Compound; Space group; Method; Result
monoclinic C2H3K2O5P; P21/c; r2SCAN+rVV10; "density-of-states mass of conduction electrons 14 m_0; conduction-band effective DOS at 300 K 1.3e+21 cm⁻³; energy offset of the second conduction band from the first 0.00 eV; hole effective mass 46 m_0; mh* (DOS) 18 m_0; effective valence band density of states (300 K) 1.8e+21 cm⁻³"
Mg4Rh2Cu; R-3m; r2SCAN; heat of formation -0.28 eV atom⁻¹
cubic Sr4Ti3TaO12; Im-3m; r2SCAN+U; "average Sr Bader charge 1.63 e; average Ti Bader charge 2.30 e; average Ta Bader charge 2.92 e; average O Bader charge -1.36 e"
tetragonal RhNpO4; I41md; r2SCAN+U; on-site magnetic moment m_Np 1.88 Bohr magnetons